- GaAlN2 [Pmc21, No. 26], ε_biax = -1% in the (001) plane: r²SCAN maximum first-shell bond length around nitrogen 1.961 Å, strain along the (001) plane normal 0.497 %
- AlBN2 [Cm, No. 8], ε_biax = +1.5% in the (001) plane: r2SCAN+rVV10 maximum first-shell bond length around nitrogen 1.525 Å, strain along the (001) plane normal -0.429 %